formula & space group & system & functional & substitution energy [eV] \\
\hline
monoclinic ordered Cd₀.₄Zn₀.₆S₀.₄Te₀.₆ & Cm, no. 8 & substitutional Ga on the Cd site (next to 4 Te), 1 in 6 & r2SCAN+D3(BJ)-ATM & 0.79 \\
delta-Al3Ni2 & P-3m1 & Cu substituting for Ni, 1 in 18 & HSE06 & 0.91 \\
orthorhombic ordered Mg₀.₂₅Cd₀.₇₅Te & Pmm2, no. 25 & substitutional Ga on the Cd site (site 1 of 2), 1 in 12 & PBEsol & 0.93 \\
FePd3 & P63/mmc & Mo substituting for Fe, 1 in 6 & r2SCAN & 0.44 \\
MgHfZn2 & Fm-3m & Ga substituting for Zn, 1 in 16 & r2SCAN & -0.03 \\
orthorhombic Sn₈La₂Mg & Cmmm, no. 65 & substitutional Ge on the Sn site (site 2 of 3), 1 in 24 & HSE06 & 0.28 \\
monoclinic ordered In₀.₇₅Ga₀.₂₅Se₀.₅S₀.₅ & Pm, no. 6 & substitutional P on the S site (site 1 of 4), 1 in 8 & r2SCAN+D3(BJ) & 1.97 \\
hexagonal NiAgO₂ & P6₃/mmc, no. 194 & substitutional Mg on the Ag site, 1 in 8 & r2SCAN & -2.28 \\